Compound; Space group; Case; Functional; Remark; E_vac − EF [eV]; measured
HfAlC2; #123; (110) facet, 6.8 Å film; optB88-vdW; -; 4.55; -
FeCo5; #123; (110) facet, 6.9 Å film; vdW-DF-C09; -; 4.39; -
Pt2Cu5; C2/c; (001) surface, 10.2 Å film; DFT-PBEsol; -; 4.75; -
Sr3In4Ge2; #12; (110) facet, 4.3 Å film; DFT (r2SCAN); -; 3.00; -
SrSc4Zn5; -; (110) surface slab, about 7 Å thick (on the ordered crystal's own axes); DFT (r2SCAN); -; 3.56; -
MgIn2P2; #194; (10-10) facet, 10.2 Å film; DFT (LDA); -; 4.85; -
SrMgAgZn; #160; (11-20) facet, 9.3 Å film; BEEF-vdW; -; 3.47; -
MgMnZn6; Amm2; (010) surface, 4.1 Å film; BEEF-vdW; -; 4.27; -
Rb2HgGeSe4; -; (001) surface slab, about 14 Å thick (on the ordered crystal's own axes); N12; -; 4.95; -
TiIn2; #65; (100) facet, 8.5 Å film; hybrid DFT (HSE06); -; 4.25; -
Sr2AgAl; P21/m; (010) surface, 4.7 Å film; DFT (r2SCAN); -; 2.68; -
NiAu3; P4/mmm; (110) surface, 8.2 Å film; DFT-PBEsol; -; 5.28; -
Ti3Ge2; P4/mbm; (100) surface, 6.7 Å film; MS0; -; 3.91; -
TbB12; #225; (001) facet, 7.4 Å film; HISS; doubtful; 5.29; TbB12 (phase not stated): work function 4.5 eV (compact sample, effective value at 1900 K, thermionic emission)
HfTiCu; #107; (110) facet, 6.4 Å film; DFT (r2SCAN); -; 3.94; -
RhCu2; #164; (0001) facet, 6.3 Å film; hybrid DFT (HSE06); doubtful; 4.80; -
TiIr2Ga; I4/mmm; (100) surface, 6.1 Å film; optPBE-vdW; -; 4.69; -
Hf2IrSi2; #71; (100) facet, 3.8 Å film; HSE12+SOC; -; 4.33; -
IrPdSi2; #11; (010) facet, 8.8 Å film; DFT (LDA); -; 5.04; -
YSc2Cu; -; (110) film, about 8 Å thick (on the ordered crystal's own axes); HISS; -; 3.47; -
Zr3Fe2Ir; #123; (110) facet, 9.0 Å film; DFT-PBEsol; -; 4.15; -
V2Mo; -; (110) surface slab, about 11 Å thick, with Si for the outermost V; DFT-PBEsol; -; 4.26; -
GaAlAsSb; #8; (010) facet, 8.0 Å film; DFT (LDA); -; 4.80; -
Sr6InAl; #139; (100) facet, 14.3 Å film; rMS-RPBEl; -; 2.57; -